Simulation summary

crystal  symmetry  functional  λ_dip (reflectance) [nm]  reflectance at the dip minimum [%]
Al2Ag2CuCa  Cmmm  r2SCAN meta-GGA  580  56
Sn2PtNiLa  P4/nmm  r2SCAN meta-GGA  440  37
CsCl-type ZnRh  -  r2SCAN meta-GGA  610  42
Ru2ZrSi2  I4/mmm  r2SCAN meta-GGA  500  41
BiSnPd2Sr  P4/nmm  r2SCAN meta-GGA  450  29
Y2ScRh3  P4/mmm  r2SCAN meta-GGA  450  30
CuAl7  Fm-3m  r2SCAN meta-GGA  670  81
Mg6AgGa5  Cmmm  r2SCAN meta-GGA  620  69